Relaxed structures from a DFT study of N on O's site near the interface of amorphous Al2O3 on amorphous InGaZnO4

They can include metastable forms and reference structures, such as a clean host or a free molecule. Learned potentials proposed many of the starting structures, and made any amorphous part.

A periodic cell (Al104Ga40In40NO315Zn40, charge +3, net moment 2 μB), relaxed in HSE06:
540
Lattice="11 11 0 -11 11 0 0 0 25.6374" pbc="T T T"
O 7.546 9.574 0.213
O 0.299 9.945 0.216
O -1.443 17.237 0.178
O -3.307 9.327 0.259
O 0.061 20.816 0.268
Ga -2.616 3.749 0.389
In 2.693 14.924 0.428
In 2.719 4.009 0.522
O 5.778 7.351 0.588
Zn 6.761 11.24 0.65
O -5.205 7.186 0.655
Zn 3.487 11.555 0.654
Zn -7.353 11.475 0.778
O 1.525 18.916 0.902
In -7.274 7.59 1.043
In 3.656 7.604 1.027
In -1.442 8.982 1.038
O -5.12 14.244 0.999
Ga -5.19 16.49 1.006
Ga -5.276 5.295 1.1
O -1.946 5.328 1.13
In 0.035 6.07 1.094
O 1.412 7.687 1.093
O 5.791 14.227 1.225
In -1.734 20.087 1.174
O 3.96 5.478 1.278
Zn -0.148 14.096 1.333
O 3.857 16.452 1.263
In 0.478 17.23 1.347
Zn -3.987 10.584 1.453
O -0.067 12.153 1.533
O -1.979 14.794 1.509
O -7.722 9.77 1.638
O 3.345 9.798 1.554
O -7.927 13.186 1.613
O 2.966 13.211 1.63
O -1.765 2.665 1.652
Zn 0.159 2.804 1.654
O 0.428 0.823 1.795
Zn 1.484 9.585 1.798
Zn -9.6 9.722 1.911
O -5.549 11.321 2.147
O 1.04 4.453 2.156
O 0.938 15.425 2.248
O 5.703 11.303 2.308
Ga -5.161 13.112 2.397
O -1.265 7.501 2.533
O -2.237 10.446 2.496
Ga 5.841 13.093 2.612
O -1.274 18.406 2.552
O 8.824 10.482 2.679
O -4.483 16.637 2.801
O -4.567 5.574 2.884
Zn -2.484 5.798 2.969
Ga -0.669 11.329 3.033
O -6.604 7.737 3.076
O 4.397 7.742 3.071
Ga 10.383 11.268 3.214
Zn -2.525 16.929 3.231
O -3.62 12.799 3.333
O 0.4 9.779 3.423
In 4.333 9.921 3.433
Ga -8.07 13.029 3.436
Ga 2.88 13.043 3.444
Zn -2.184 13.992 3.352
In -6.713 9.889 3.515
O 1.187 17.74 3.504
Zn -2.097 2.828 3.552
O 0.418 20.68 3.574
O 1.162 6.725 3.688
O 7.217 12.99 3.819
O -6.275 13.659 3.807
Ga 1.443 4.88 3.946
Ga -0.176 7.964 3.943
O 4.632 13.668 3.913
Zn -5.891 15.712 3.906
Zn 5.071 15.685 4.028
Ga 1.434 15.858 3.982
Ga -0.187 18.918 3.984
O 2.898 11.339 4.053
Zn 2.978 7.125 4.249
O -4.801 9.463 4.178
O -8.065 11.363 4.155
O 1.708 3.008 4.347
O -1.673 4.528 4.294
In -4.869 7.381 4.275
In 7.478 10.924 4.343
O -1.639 15.519 4.33
Zn 3.007 18.102 4.267
In 6.056 7.4 4.373
In -3.418 10.967 4.358
O -0.948 12.464 4.445
O 1.703 14.003 4.433
O 3.312 5.171 4.531
O 6.067 9.45 4.466
O -0.854 1.449 4.576
O 3.261 16.188 4.564
O -3.026 6.938 5.05
Zn 1.635 10.174 4.994
O -7.969 8.822 5.123
O 3.013 8.84 5.117
Zn -9.342 10.172 5.064
O -3.066 17.887 5.057
O -4.692 15.144 5.394
Ga -5.375 13.447 5.537
Ga 5.695 13.399 5.575
Zn 0.053 14.028 5.601
O 6.204 15.186 5.568
Zn 0.142 2.937 5.662
O -0.289 8.13 5.729
O -2.121 10.118 5.68
O 8.834 10.103 5.727
O -0.32 19.02 5.747
O 0.9 4.92 5.841
O 0.878 15.959 5.831
O -4.381 11.991 5.923
In -2.713 5.024 5.982
In -2.72 15.946 6.037
O -5.882 6.867 6.08
O 6.648 11.937 6.061
O 5.076 6.85 6.163
In 2.799 4.06 6.361
In 2.767 15.005 6.367
In -1.097 11.615 6.632
O -6.897 13.323 6.563
O 4.101 13.302 6.587
Zn 0.35 6.549 6.707
In -2.241 8.244 6.665
O 0.907 10.745 6.725
In -2.242 19.228 6.724
O -10.085 10.729 6.764
In 9.848 11.531 6.792
Zn 0.316 17.511 6.812
In 3.895 8.344 6.948
In -7.078 8.28 6.953
O -1.331 13.693 7.006
O -1.255 2.62 7.1
Zn -8.283 11.939 7.119
Zn 2.701 11.937 7.134
O 1.494 2.567 7.182
O 1.416 13.561 7.175
O -6.777 10.391 7.285
O 4.197 10.415 7.329
Zn -5.352 5.406 7.381
O -1.529 6.314 7.382
O -1.576 17.229 7.407
Zn -5.373 16.495 7.494
O 1.776 7.698 7.622
O 1.819 18.658 7.602
In -4.601 10.859 7.68
O -3.536 4.487 7.81
O -3.928 8.843 7.789
In 6.438 10.839 7.786
O -3.642 15.461 7.832
O 7.062 8.807 7.859
Ga 0.852 9.302 7.923
Ga 0.882 20.259 7.912
O 4.008 4.492 7.981
O 3.987 15.507 7.967
O -2.559 11.467 8.193
O 8.462 11.443 8.41
In -2.943 13.585 8.541
O -0.826 19.881 8.465
O -0.849 9.049 8.624
O -4.943 12.898 8.647
In 8.071 13.604 8.551
Ga -6.605 13.736 8.578
Ga 4.384 13.738 8.551
O 6.059 12.938 8.657
In 0.257 3.066 8.813
In 0.223 14.073 8.819
Zn -2.409 5.57 9.024
O -6.773 8.334 9.039
O 4.21 8.343 9.054
O -7.663 12.166 9.082
O 3.307 12.2 9.102
Zn -2.469 16.516 9.067
Ga -7.087 10.222 9.183
Ga 3.889 10.242 9.21
O -5.085 6.129 9.275
O -9 9.757 9.347
O -0.032 1.073 9.412
O 5.911 6.131 9.366
O 1.982 9.787 9.357
O -0.062 12.082 9.404
Zn 2.282 7.606 9.6
In -4.681 8.159 9.633
Zn 2.267 18.586 9.594
O -1.529 3.865 9.651
In 6.299 8.171 9.702
O -1.58 14.801 9.655
O -5.282 10.396 9.796
O 5.672 10.44 9.862
O 1.655 3.933 10.044
O 1.654 14.934 10.011
In -1.648 10.984 10.064
Zn -9.335 11.529 10.074
Zn 1.632 11.549 10.088
Ga -1.018 18.94 10.075
O -2.666 7.117 10.225
Ga -0.99 7.952 10.175
O -2.669 18.078 10.236
Ga 4.702 5.294 10.445
O 0.502 6.964 10.426
In 9.391 11.246 10.438
O -6.513 14.442 10.391
O 4.496 14.452 10.372
Ga 4.71 16.311 10.378
O 0.477 17.945 10.381
Zn -4.889 12.25 10.566
Zn 6.039 12.371 10.576
O -2.944 12.544 10.613
O 7.968 12.76 10.67
O 3.211 6.42 10.805
O 3.223 17.429 10.775
Ga 2.833 3.042 11.215
Ga 2.844 14.047 11.192
O -1.238 9.412 11.339
O -1.259 20.387 11.254
In 1.163 16.336 11.6
In -1.829 3.082 11.714
In 1.201 5.376 11.656
O -8.851 12.414 11.675
O 2.131 12.44 11.669
In -1.833 13.86 11.778
O 3.39 9.341 11.863
O -7.6 9.366 11.851
O -5.565 5.94 12.041
Zn -3.483 6.387 11.991
Ga -6.766 7.524 11.991
Ga 4.218 7.52 12.018
O -5.088 8.481 11.982
O 5.896 8.477 11.962
Zn -3.452 17.291 11.986
O 5.431 5.933 12.094
O -5.774 12.219 12.245
O -0.034 3.728 12.306
O 5.2 12.243 12.274
O -0.047 14.649 12.271
Zn -5.995 10.328 12.428
Zn 4.994 10.344 12.385
O -2.897 15.538 12.418
O -0.911 1.05 12.488
O -2.899 4.655 12.459
O 2.812 15.265 12.534
O 2.813 4.248 12.569
O -0.891 12.051 12.768
Ga 0.89 1.233 12.983
Ga 0.931 12.271 13.035
Ga -1.207 19.919 13.045
Ga -1.199 9.004 13.171
O -2.708 18.77 13.218
O -2.686 7.813 13.255
Ga -8.725 9.116 13.308
Ga 2.287 9.108 13.344
Zn 4.332 15.909 13.444
O 0.535 19.272 13.374
Zn 4.338 4.888 13.472
O 3.247 7.346 13.544
O 0.535 8.306 13.473
O 3.249 18.354 13.509
O 0.547 16.61 13.611
O 0.571 5.65 13.69
Ga -5.071 13.031 13.695
Ga 5.93 13.052 13.707
Ga 6.674 8.44 13.773
Ga -4.306 8.46 13.808
O -3.218 13.181 13.756
O 7.791 13.213 13.762
O -9.545 10.728 13.889
O 1.582 10.774 13.884
O 5.866 14.855 14.038
Al 0.063 4.018 14.105
Al -3.268 4.098 14.085
O -4.753 10.206 14.096
O 6.242 10.19 14.068
O -5.134 14.83 14.054
Al 0.065 14.985 14.067
Al -3.259 15.051 14.073
O 0.841 2.421 14.335
O 0.967 13.484 14.363
O 9.496 9.998 14.499
Al 0.638 17.981 14.601
Al 0.636 7.017 14.711
O -1.502 9.975 14.687
In -1.688 12.1 14.802
In 9.279 12.11 14.764
O -1.569 14.772 14.846
O -1.584 3.804 14.853
O -3.538 5.604 15.069
O -7.936 9.234 15.095
O 3.13 9.24 15.119
O -3.527 16.564 15.058
O -5.279 7.614 15.235
O 5.754 7.592 15.236
Al -7.384 7.512 15.316
O 4.121 5.69 15.373
Al 3.641 7.509 15.35
O -5.685 12.456 15.378
O 5.324 12.457 15.387
O 4.103 16.709 15.37
O -0.825 18.262 15.517
Al -9.13 10.407 15.639
Al 1.984 10.482 15.616
O -0.783 7.275 15.71
Al 6.18 10.927 15.67
Al -4.809 10.951 15.693
O 1.94 17.787 15.727
O 3.056 3.375 15.792
Al -5.188 5.696 15.834
O 1.976 6.77 15.796
Al -5.173 16.681 15.827
O 3.07 14.432 15.882
Al -1.207 19.991 15.93
O 0.667 4.24 16.023
O 0.651 15.286 16.018
Al -2.354 17.508 16.032
Al 1.386 2.492 16.061
Al 2.444 5.025 16.079
Al -2.364 6.522 16.074
Al 1.419 13.539 16.099
Al 2.403 16.067 16.093
Al -1.158 9.019 16.189
O 7.826 11.313 16.208
O -3.181 11.386 16.237
O 0.526 9.71 16.335
O -8.802 11.958 16.291
O 2.286 12.027 16.316
O -2.84 8.267 16.367
O 8.196 8.268 16.352
Al -6.409 13.77 16.398
Al 4.603 13.768 16.425
O 0.393 20.63 16.401
O -0.51 1.85 16.482
O -0.445 12.924 16.553
Al -1.202 3.554 16.659
Al -1.143 14.645 16.67
O 5.549 9.743 16.799
O -5.467 9.763 16.809
O -5.249 15.1 16.803
O 5.746 15.109 16.778
Al -4.509 8.21 16.932
Al 6.526 8.219 16.944
O -2.064 5.137 17.186
O -2.003 16.212 17.2
O -7.08 7.678 17.267
O 3.96 7.667 17.296
O 8.068 13.792 17.253
O -2.876 13.884 17.274
O -4.358 6.384 17.376
O -4.306 17.374 17.369
Al -3.717 4.313 17.611
Al -3.686 15.399 17.609
O -8.332 10.102 17.692
O 2.767 10.207 17.722
Al -6.834 9.322 17.813
Al 4.205 9.315 17.849
Al 7.894 12.125 17.781
Al -3.104 12.228 17.779
O 2.502 5.172 17.855
O -6.759 12.896 17.882
O 2.339 16.272 17.869
O 1.522 2.562 18.026
Al 1.037 9.638 18.028
O 4.357 12.942 17.95
Al -8.422 12.014 18.112
Al 2.69 12.087 18.146
O 1.565 13.6 18.063
Al 0.915 20.533 18.114
Al 2.682 6.866 18.269
Al 2.729 17.896 18.333
O -0.865 9.146 18.384
O -0.665 3.518 18.474
O 1.346 7.982 18.482
O -0.606 14.637 18.543
Al -0.136 1.765 18.612
O -4.519 11.575 18.641
Al -0.1 12.822 18.58
Al 1.151 4.263 18.666
O -4.304 8.465 18.725
O 6.757 8.475 18.726
O 6.526 11.479 18.701
O 1.31 18.877 18.671
O -0.801 20.085 18.74
O -10.124 11.193 18.795
O 0.838 11.219 18.812
O 9.3 11.79 18.785
O -1.686 11.889 18.765
Al 1.204 15.259 18.805
O 0.164 5.764 18.92
Al -1.524 5.059 19.142
Al -3.772 6.76 19.128
Al -0.31 7.483 19.145
O -2.03 6.855 19.229
Al -3.79 17.777 19.16
O -3.487 4.738 19.313
O -3.521 15.754 19.348
Al -5.94 12.509 19.404
Al -1.576 16.001 19.411
O -2.025 17.789 19.404
Al 5.182 12.493 19.497
Al -0.339 18.474 19.476
O 4.53 9.338 19.625
O -6.446 9.375 19.595
Al -1.503 10.34 19.578
O 0.219 16.681 19.637
Al -4.612 9.984 19.742
Al 9.408 10.307 19.743
O 3.647 17.689 19.827
O 3.379 6.727 19.902
Al 6.389 9.898 19.898
O -7.689 11.866 19.876
O 3.359 11.919 19.889
O 5.883 6.379 20.292
O 2.18 15.082 20.317
O 0.466 1.897 20.392
O 1.83 4.174 20.384
O -4.911 6.371 20.434
O -2.99 10.16 20.443
O 0.496 12.961 20.415
O -5.108 13.839 20.369
O 6.114 13.748 20.485
Al -6.054 7.752 20.643
Al 4.757 7.75 20.694
O 7.991 9.995 20.658
Al -9.985 11.207 20.664
Al 0.966 11.229 20.681
O 2.059 9.795 20.814
Al -4.965 15.649 20.756
Al 6.32 15.574 20.831
O -1.19 4.753 20.865
O 0.063 7.64 20.882
O -8.915 9.735 20.854
Al -7.227 10.457 20.92
Al 3.755 10.496 20.928
O 5.569 11.328 20.913
O -5.44 11.363 20.863
Al 2.865 5.465 21.015
O -0.566 10.397 21.027
Al 3.148 16.419 20.955
O 10.457 10.506 21.081
O -1.42 15.662 21.154
O -0.024 18.694 21.243
O 6.089 8.737 21.437
O -4.795 8.822 21.41
Al 1.224 2.936 21.515
Al 1.475 13.921 21.466
O 4.292 4.571 21.602
Al -0.047 5.975 21.588
Al 0.205 16.584 21.631
Al 1.648 8.213 21.706
Al -4.536 12.715 21.685
O 4.532 15.547 21.655
Al 1.818 19.156 21.725
Al 6.699 12.563 21.841
O 1.925 17.329 21.834
O -7.285 8.204 21.945
O 1.683 6.26 22.048
O 3.524 8.186 21.975
Al -3.365 9.559 22.059
O -2.863 13.212 22.181
O -3.628 4.747 22.334
Al 7.539 9.304 22.333
O 8.361 13.253 22.312
O -3.971 15.827 22.296
Al -1.864 4.096 22.393
Al -2.412 14.949 22.362
O -9.955 11.481 22.516
O 0.978 11.493 22.508
O 2.815 13.39 22.509
O 0.674 15.019 22.526
O -8.378 13.459 22.623
O 0.093 3.602 22.656
O -7.132 10.875 22.739
O 3.812 10.896 22.746
Al -0.387 10.219 22.8
Al -0.453 21.489 22.838
O -1.924 9.013 22.919
Al 4.26 14.307 22.888
Al -6.899 14.394 22.904
O -1.114 5.937 23.006
O 6.986 10.969 23.043
O -3.926 11.055 23.033
O -5.477 13.338 23.046
Al -0.689 18.786 22.957
O -1.744 20.19 22.971
O 5.692 13.303 23.145
O 0.762 8.861 23.227
O -0.477 17.108 23.239
Al 2.445 11.836 23.311
O 0.806 19.816 23.35
Al -8.514 11.787 23.369
Al -6.628 7.899 23.536
O -5.791 6.422 23.606
O 4.909 6.424 23.605
O 7.343 7.624 23.637
Al 4.114 7.944 23.599
Al -4.436 17.012 23.578
Al -4.271 5.651 23.713
Al -1.63 7.423 23.715
Al -5.625 10.779 23.701
Al 5.314 10.887 23.696
Al -2.646 12.233 23.689
Al 8.688 12.743 23.971
O -1.749 14.943 24.009
O -5.404 9.088 24.141
O -1.121 11.423 24.079
Al 0.048 15.318 24.146
O -3.279 7.055 24.205
O 10.01 11.584 24.226
O 5.23 9.209 24.265
O -1.654 3.492 24.375
Al 0.159 3.703 24.377
O 4.165 14.513 24.644
O 2.812 8.066 24.743
O -7.855 8.252 24.706
O -6.898 14.494 24.662
O -8.981 10.984 24.935
Al 1.066 8.415 24.971
O 2.041 11.674 24.974
O -3.527 13.095 24.961
Al -5.385 13.474 24.966
Al 1.565 20.015 24.99
Al -4.316 8.115 25.143
Al 6.57 8.366 25.054
O -5.968 11.778 25.092
O 0.303 13.705 25.106
Al 5.756 13.651 25.056
O -4.104 16.075 25.129
O -4.239 4.567 25.163
O 1.053 4.962 25.186
O -0.644 7.621 25.178
O 5.12 11.851 25.206
O 7.49 12.926 25.274
O 1.165 16.137 25.296
O 0.747 2.363 25.351
Al 0.284 11.873 25.366
N -1.519 18.377 25.355
Ga -2.828 14.762 25.538
Al 0.355 0.619 25.56
